Simulation summary

## low-cristobalite SiO2(101) (single-silanol coverage: 4.9 nm⁻²), band of the rock of CH3 bonded to N (mixed with the antisymmetric N-C stretch of CH3 bonded to N; the 2nd highest in wavenumber of 3 such; one mode per cell) at the reacting site before the step O-Hf(C5H5)(NMe2)(OH)* + H2O → O-Hf(C5H5)(OH)2* + HNMe2 (earlier: HfCp(NMe2)3 binds at O-H and loses NMe2 as HNMe2, then H2O replaces the grafted group's NMe2 with OH, releasing HNMe2), 1.6 nm² cell
r²SCAN+rVV10 results
remark: not checked against measurements
infrared intensity (per cell, field normal to the surface): 3.5 km/mol